V_C near the nitrided SiO2/4H-SiC interface on the polar faces, 0.8 Å into the 4H-SiC from interface 2, the C face, (000-1), of 4H-SiC against nitrided SiO2, at a site bonded to 1 O + 3 Si | r2SCAN (remark: one site in one model; one charge is only metastable; the same calculation in HSE06 missed its lab check) | 0/-1 CTL referenced to the 4H-SiC VBM 2.86 eV | -1/-2 CTL referenced to the 4H-SiC VBM 3.00 eV